Simulation summary

| Compound | Case | Method | Remark | WF [eV] |
|---|---|---|---|---|
| NiO | nanosheet | DFT (PBE) | - | 4.96 |
| MoSe2 | nanosheet | DFT-LDA | - | 5.25 |
| TeMoO6 | nanosheet, same cell size and shape as WMoO6 | DFT (PBE) | doubtful | 9.37 |
| ordered SnTe0.5S0.5Se | nanosheet, biaxial in-plane strain ε = +0.75% | PW91 | doubtful | 5.20 |
| FeOCl | sheet | BLYP | not the ground state | 6.34 |
| NbMoO4 | nanosheet | DFT (PBE) | - | 7.78 |
| ordered Hf0.5Zr0.5TeSe | nanosheet, biaxial in-plane strain ε = +1.6% | WC | - | 4.91 |
| SnSSe | nanosheet, same cell size and shape as WSSe | r2SCAN meta-GGA | doubtful | 5.51 |
| Zr2HfSnTe8 | nanosheet, biaxial in-plane strain ε = -1.6% | DFT (PBE) | - | 5.06 |
| GaSbSe3 | sheet, +1% biaxial strain in its plane | DFT-LDA | - | 4.42 |
| VFeBr6 | sheet | RPBE | - | 5.81 |
| TiReS4 | sheet | DFT (PBE) | - | 5.81 |
| TaSe2 | nanosheet, same cell size and shape as VSe2 | DFT (PBEsol) | - | 4.86 |
| HfTaSSe3 | sheet, -0.8% biaxial strain in its plane | DFT (PBEsol) | doubtful | 4.99 |
| ReW2S3Se3 | sheet | DFT (PBEsol) | doubtful | 4.16 |
| NbW2S5Se | sheet, +3% uniaxial strain along a shortest lattice vector, other dimensions held | DFT (PBE) | doubtful | 5.82 |